DFT results

We ran GGA-PBE on rock-salt scandium nitride [Fm-3m] (remark: doubtful) and found that its polycrystalline longitudinal sound velocity is 9.655 km s⁻¹, its transverse sound velocity vt of the polycrystalline aggregate is 5.986 km s⁻¹ and its θD from the mean sound velocity is 869.7 K. In experiments on it, the Debye temperature is 721 K.

We ran GGA-PBEsol on tetragonal thallium indium ditelluride [I4/mcm] and found that its elastic constant C44 is 17.01 GPa, its Poisson's ratio νH in the Hill approximation is 0.257, its polycrystalline longitudinal sound velocity is 2.518 km s⁻¹, its transverse sound velocity vt of the polycrystalline aggregate is 1.440 km s⁻¹ and its θD from the mean sound velocity is 151.3 K. Experiment gives it a Debye temperature of 148 K (TlSe type).

We ran MACE-MPA-0 (machine-learned potential) on a nanosheet of Mo3WSe6Te2 and found that its E_mix (reference: W2Se3Te and Mo2Se3Te sheets of the same type) is -4.579 meV atom⁻¹.

When monoclinic Mo2S3Te [P21/m] is calculated with r²SCAN+rVV10, the computed band-gap energy is 0.5 eV.

We ran WC on the (001) face of monoclinic nickel indium antimonide (Ni3In2Sb2) [C2/m] (5.1 Å slab) and found that its work function Φ is 4.3 eV.

We ran DFT-LDA on a nanosheet of Ga2TeSe (remark: doubtful) and found that its IP is 5.4 eV.

When the (11-20) face of trigonal TaWMo intermetallic [P3m1] (11.3 Å slab) is calculated with GGA-PBEsol, the mean density of states in a window of roughly ±0.2 eV centred on EF is 0.665 states/eV per atom.

When a thin film exposing the (001) face of indium (thickness ≈ 7 Å, Sb substituted for the outermost In) is calculated with GGA-PBE, the work function Φ is 4.6 eV.

When a nanosheet of orthorhombic CoCrS2Br2 [Pmm2] (number of layers: 2) is calculated with rev-vdW-DF2, the net spin moment is 0.5 μ_B/atom.

When a Cd_{Al} center in trigonal indium aluminum antimonide (In2AlSb3) [P3m1] (site fraction 1/4) is calculated with DFT-LDA (remark: doubtful), the M_tot per cell is 0.000 μ_B and the maximum local spin moment is 0.000 μ_B.

When In3P2As [P3m1] is calculated with GGA-PBEsol, the unit-cell parameter a is 4.206 Å, the lattice constant c is 10.30 Å, the density ρ is 5.063 g/cm³, the ⟨dNN⟩ is 2.559 Å and the shortest nearest-neighbor distance is 2.545 Å.

We ran WC on the (110) surface of zinc-blende AlP [F-43m] (11.7 Å film) and found that its IP is 5.7 eV.

When monoclinic AlInGa2Zn2O8 [Pm] is calculated with GGA-PBE (remark: doubtful: it includes the strain energy of another functional's geometry), the energy of mixing ΔE_mix (reference states: InGaZnO4 and AlGaZnO4, both in space group R3m) is -10.01 meV atom⁻¹.

We ran GGA-PBE on monoclinic Pt2GeSi [P21/m] and found that its mean density of states in a window of roughly ±0.4 eV centred on EF is 0.285 states/eV per atom.

When cubic potassium hexachlorotungstate(IV) [Fm-3m] is calculated with PET-OMat-S (machine-learned potential), the mean atomic volume is 28 Å^3/atom.

When the (100) surface of IrPdSi2 [Pmn21] (5.3 Å film) is calculated with GGA-PBE, the mean density of states in a window of roughly ±0.4 eV centred on EF is 0.388 states/eV per atom.

When cubic Ag3Pd intermetallic [Pm-3m] is calculated with GGA-PBE, the mean density of states in a window of roughly ±0.4 eV centred on EF is 0.286 states/eV per atom.

We ran r²SCAN on a sheet of Tl2O [R-3m] (4 layers) and found that its computed minimum direct energy gap is 1.023 eV.

When a nanosheet of rhombohedral WPBr [R3m] (number of layers: 5) is calculated with PBE+D3(BJ), the cleavage energy is 1.2 J m-2.

When the (110) CsCl-type IrAl surface (6.3 Å slab) is calculated with MACE-MPA-0 (machine-learned potential), the surface energy γ is 2.0 J m-2.

When CSi3 [R-3] is calculated with GGA-PBEsol, the computed band-gap energy is 0.0 eV.

We ran GFN1-xTB (tight binding) on monoclinic Ga3Al3As2P4 [Cm] and found that its polycrystalline longitudinal sound velocity is 5.547 km s⁻¹, its transverse sound velocity vt of the polycrystalline aggregate is 3.120 km s⁻¹ and its θD from the mean sound velocity is 368.4 K.

We ran r²SCAN on a neutral In_{As} center (site 5 of 6) in triclinic indium aluminum arsenide (In5AlAs6) [P1] (calculated in a cell of 24 atoms) and found that its mean outward relaxation of the nearest neighbours around the defect is 0.119 Å and its max. displacement of host atoms is 0.245 Å.

When the (11-20) surface of CuPt-ordered GaAlAs2 [R3m] (10.0 Å film) is calculated with rSCAN, the IP is 5.5 eV.

When the (100) orthorhombic Ni2GeSi surface [Pmn21] (6.8 Å slab) is calculated with DFT-LDA, the surface energy γ is 2.2 J m-2.

When the (001) surface of PdAs2 [Pa-3] (12.2 Å film) is calculated with GGA-PBE, the mean density of states in a window of roughly ±0.2 eV centred on EF is 0.313 states/eV per atom.

We ran DFT-LDA on a neutral V_{Bi} center (site 2 of 2) in monoclinic Bi2Sb2SeTe5 [Cm] (calculated in a cell of 30 atoms) and found that its maximum local spin moment is 0.211 μ_B.

We ran vdW-DF2 on the (001) rock-salt cadmium sulfide surface [Fm-3m] (5.4 Å slab) and found that its surface energy γ is 0.4 J m-2.

We ran DFT-LDA on a neutral S_{Te} center in trigonal Ge3SSeTe [P3m1] (relative to the pure elements, supercell of 24 atoms) (remark: doubtful: it includes the strain energy of another functional's geometry) and found that its E_form is -0.4 eV.

We ran GGA-PBEsol on a neutral V_{Pt} center in orthorhombic IrPtGeSi [Pmc21] (relative to the pure elements, supercell of 32 atoms) and found that its E_form is 2.3 eV.

When the (101) face of tetragonal rhenium boride (Re2B) [I4/mcm] (3.5 Å slab) is calculated with DFT-LDA, the surface energy γ is 3.7 J m-2.

We ran GGA-PBEsol on rhombohedral BaAl2B2O7 [R32] (remark: doubtful) and found that its orientationally averaged effective hole mass (harmonic average) is 5.060 mₑ.